Calculated properties

vdW-DF-C09 predicts that WCl3Br [C2/m] (at 2 GPa) has a volume of 21.6 Å³/atom.
r²SCAN predicts that PtVGeSi [P4mm] has a volume of 14.5 Å³/atom.